Calculated properties

1. Sc32IrSb31 in Im-3m: r²SCAN theoretical density 5.96 g/cc, formation energy with respect to competing phases 460 meV per atom, cohesive energy (E_coh) 4.02 eV per atom, N(E_F) 0.80 per eV per atom
2. CuMg17Zn9O27(100) in Cm: r²SCAN γ_surf 0.94 J/m²
3. BiRuO5 in P1: r²SCAN+rVV10 compression modulus 28 GPa
4. Tb3GeSe2 in Immm: r²SCAN theoretical density 7.92 g/cc, formation energy with respect to competing phases -23 meV per atom, N(E_F) 0.27 per eV per atom
5. Mg2ScCr3S8 in R-3m: r²SCAN calculated E_gap 1.87 eV
6. MgMn4O8 in Imm2: HSE calculated E_gap 2.22 eV
7. Hf5C4O in C2/m: RPBE hydrogen adsorption energy calculated with the RPBE functional -0.016 eV
8. TaV2C in Cmcm: r²SCAN formation enthalpy -0.40 eV per atom